DFT results

Compound  Space group  System  Method  Remark  Result
LiNbO3-type ZnPbO3  R3c, No. 161  V_Pb^0 center, 40 atoms per supercell  HSE06 hybrid DFT  -  calculated largest energy gap near the Fermi level 0.640 eV; calculated E_LUMO − E_HOMO 0.000 eV; total spin moment ms of the cell 4 μB; largest on-site spin moment 0.725 μB
La2CoSi  R3m, No. 160  Si_i^0 center, 28 atoms per supercell  r2SCAN meta-GGA  -  max. displacement of host atoms 0.154 Å
K2AgCuF6  I4/mmm, No. 139  He_i^0 center, 30-atom supercell, referenced to the pure elements  PET-OMat-S (machine-learned potential)  -  defect formation energy 0.76 eV
wurtzite-derived Zn2PN3  -  As_P center, site fraction 1/6  GAM  doubtful: it includes the strain energy of another functional's geometry  substitution energy E_sub 2.55 eV